Simulation summary

Ag2CoSnS4 (space group I-4); DFT-HSE06; calculated E_gap: 1.83 eV
ordered Mg0.125Cd0.875Te2 (space group P-4, tetragonal); DFT-HSE06; calculated E_gap: 1.50 eV
S8 Te6 W7 (space group P-6, hexagonal); r2SCAN+rVV10; calculated E_gap: 0.95 eV
C2 Mo1 Si1 (space group R3m, rhombohedral); DFT-r2SCAN; calculated E_gap: 0.10 eV
Mg1 Ni3 O7 (space group R-3, rhombohedral); DFT-HSE06; calculated E_gap: 2.86 eV
As4S6 (space group Fd-3m); DD-r2SCANH with spin-orbit coupling; calculated E_gap: 3.95 eV [observed: As4S6 (monoclinic, P21/c): band gap = 2.5 eV]
Co2AlGe2 (space group P4/nmm); r2SCAN+rVV10; calculated E_gap: 0.00 eV
B3 O12 Pa1 Ta2 (space group C2/c, monoclinic); DFT-r2SCAN; calculated E_gap: 2.68 eV